Computed values

crystal & symmetry & system & theory & remark & result \\
\hline
Ta$_3$NbS$_7$Se & #156 & -3% isotropic strain within the (0001) plane & PBE+D3(BJ) & - & a-axis length 3.219 angstrom; lattice constant c 23.80 angstrom; ρ 7.304 g/cm^3; mean nearest-neighbor separation 2.456 angstrom; distance from selenium to the closest atom in its first coordination shell 2.573 angstrom; maximum first-shell bond length around selenium 2.573 angstrom \\
carbon & - & ultrathin sheet, uniaxial ΔL/L$_0$ = -1% along the in-plane direction orthogonal to a shortest lattice vector & AIREBO (force field) & - & lowest Γ-point phonon frequency excluding acoustic modes (imaginary reported as negative) 516.2 cm⁻¹ \\
LiCaGaAs2 & P3m1 & - & DFT (PBEsol) & without LO-TO splitting & highest phonon wavenumber at q = 0 (without LO–TO splitting) 380 cm⁻¹ \\
BaCaZr$_2$O$_6$ & #38 & - & DFT-LDA & doubtful & hole effective mass (harmonic mean over directions) 1.797 m0 \\
Sn$_4$Ge$_3$C & #6 & - & DFT (PBE) & - & cell volume per atom 26.3 Å³ per atom \\
HfMoN2 & P-3m1 & - & r2SCAN meta-GGA & - & electronic DOS in a window of about ±0.2 eV centered on the Fermi energy 0.278 states/eV per atom; mean Fermi velocity ⟨v$_F$⟩ 3.887 10⁵ m/s \\
4H-GeC & P63mc & - & DFT (PBEsol) & - & cell volume per atom 11.9 Å³ per atom \\
KLaTi$_2$O$_6$ & #38 & -2% uniaxial deformation along [001] & DFT (PBE) & - & a-axis length 7.915 angstrom; b lattice parameter 5.582 angstrom; lattice constant c 5.493 angstrom; ρ 5.059 g/cm^3; mean nearest-neighbor separation 2.087 angstrom; average lateral strain 0.316 % \\
TiCl2 & Fm-3m & - & revPBE & - & largest local magnetic moment (spin contribution) 1.430 Bohr magnetons \\
Ag$_5$CdSn$_2$ & #25 & - & r2SCAN meta-GGA & - & electronic DOS in a window of about ±0.2 eV centered on the Fermi energy 0.225 states/eV per atom \\
ordered Zr$_{0.5}$Hf$_{0.5}$O$_2$ & #115 & - & GW (G₀W₀@PBE) & - & calculated energy band gap 5.86 eV \\
InScN2 & P3m1 & on the lattice of InGaN2 & DFT-LDA & - & hole effective mass (harmonic mean over directions) 0.484 m0 \\
Cd$_2$Bi & #194 & P = 3 GPa & DFT (PBE) & - & cell volume per atom 25.5 Å³ per atom \\
MgZnSSe & #156 & +1.2% isotropic strain within the (0001) plane & DFT (PBEsol) & - & static dielectric constant κ 8.6 \\
TiCoAl2 & Fm-3m & on the lattice of FeCoAl2 & DFT (PBE) & - & electronic DOS in a window of about ±0.2 eV centered on the Fermi energy 0.972 states/eV per atom; mean Fermi velocity ⟨v$_F$⟩ 1.793 10⁵ m/s; spin polarization around the Fermi energy 82.22 %; C$_{11}$ 210.6 GPa; C$_{12}$ 275.2 GPa; C$_{44}$ 89.08 GPa \\
NbW$_2$MoC$_4$ & #35 & - & DFT (PBE) & - & electronic DOS in a window of about ±0.2 eV centered on the Fermi energy 0.375 states/eV per atom \\